formula  space group  case  functional  remark  result
La2Zn2Zr3  R3m  (11-20)-oriented surface, thickness t = 12.7 Å  HSE12s  -  electronic DOS in a window of about ±0.2 eV centered on the Fermi energy 0.764 states/eV per atom
Ti2CoIr3  Pmn21  -  GGA-PBEsol  -  average bond length from Co to its 12 closest atoms 2.669 Å
Pb6S5  C2/m  (110)-oriented surface, thickness t = 17.6 Å  DFT-LDA  -  electronic DOS in a window of about ±0.2 eV centered on the Fermi energy 0.268 states/eV per atom
Hf2N5NbZr2  C2  Na_Zr (site 1 of 2), sublattice concentration 1/6  r²SCAN  -  electronic DOS in a window of about ±0.4 eV centered on the Fermi energy 0.268 states/eV per atom
Rb2UO4  I4/mmm  (100) surface, 10.8 Å film  HSE  -  surface formation energy 0.53 J/m^2
Ni2PdSi2  P4/mbm  neutral Va_Ni, supercell size: 30 atoms, reference: pure elements  DFT-LDA  doubtful: it includes the strain energy of another functional's geometry  formation energy E_f 1.28 eV
Al8Ni3Rh  Pm-3m  -  MACE-MPA-0 (machine-learned potential)  -  modulus of rigidity (Hill average) 45.39 GPa; isotropic Young's modulus in the Voigt–Reuss–Hill (VRH) scheme 118.7 GPa; highest zone-center phonon frequency of the computed cell 300.5 cm-1; mixing enthalpy with respect to Fm-3m RhAl2 and Fm-3m NiAl2 5.605 meV per atom; Poisson's ratio (Voigt–Reuss–Hill average) 0.308; polycrystalline P-wave velocity 6.122 km s⁻¹
Co3NiRu2  P3m1  (11-20)-oriented surface, thickness t = 3.9 Å  HSE  -  largest single-site spin moment (m_max) 2.221 Bohr magnetons